crystal	symmetry	system	theory	result	experimental value
CaCu2Sn intermetallic	Fm-3m	-	DFT (r2SCAN)	magnetic moment per atom 0.00 Bohr magnetons per atom	-
BaGaThTiN3	Cmcm	-	DFT (r2SCAN)	shear modulus 49 GPa; Young's modulus (Y) 124 GPa	-
sodium tantalum niobium oxide (Na2TaNbO6)	R3	-	DFT (r2SCAN)	calculated bandgap 4.78 eV	-
Cu18In9Ga8IrO36	P-3m1	(10-10) face	DFT (r2SCAN)	surface energy 0.66 J m⁻²	-
thallium gold telluride (Tl4Au3Te4)	C2/m	-	r2SCAN+rVV10	magnetic moment per atom 0.00 Bohr magnetons per atom	-
YGeCl	P4/nmm	-	r2SCAN+rVV10	volume 21.1 Å^3/atom	-
γ-CuI	F-43m	-	hybrid DFT (HSE06)	calculated smallest direct gap 2.67 eV	band gap 2.9 eV (298 K, direct)
rubidium yttrium telluride (RbYTe4)	P4/nbm	(110) face	r2SCAN+rVV10	surface energy 0.46 J m⁻²	-
MgAl2GeAs4	I-42m	-	DFT (r2SCAN)	volume 23.7 Å^3/atom	-
Pd3Tl	Pm-3m	(111) surface	DFT (r2SCAN)	work function φ 4.69 eV	-
titanium copper gold silicide (Ti2CuAuSi2)	Pmn21	(103) face	DFT (r2SCAN)	surface energy 1.76 J m⁻²	-
thallium selenide (TlSe2)	I4/mcm	(112) face, slab: large	DFT (r2SCAN)	COOH adsorption energy using the regularized-restored SCAN (r²SCAN) functional -0.36 eV; E_ads(COOH) − E_ads(HCOO) (r2SCAN) 0.08 eV	-
MgZrF6	P21/c	-	DFT (r2SCAN)	calculated bandgap 7.66 eV	-
cadmium selenide (CdSe2)	Pbca	interstitial H atom (H_i)	the study of a defect (r2SCAN+rVV10, against HSE06's band edges)	defect formation energy (DFE) with E_F at the center of the band gap, under defect-favoring growth conditions 1.22 eV	-
ZrW4Al intermetallic	P4/nmm	-	DFT (r2SCAN)	magnetic moment per atom 0.00 Bohr magnetons per atom	-
Li3Ti3V5Co8Si8	R3m	-	DFT (r2SCAN)	shear modulus 119 GPa; Young's modulus (Y) 294 GPa	-